## Sr2Mg2SiGe [P4mm], -2.25% axial strain in the [110] direction
PBEsol results
remark: without LO-TO splitting
highest optical phonon frequency at Γ: 292 cm-1